Computed values

Calculations on Pd6AlBi (space group P4/mmm) with r2SCAN meta-GGA yield a reflectance (450 nm) of 65 %, a reflectance (550 nm) of 66 %, a reflectance (633 nm) of 63 % and a reflectance (650 nm) of 62 %.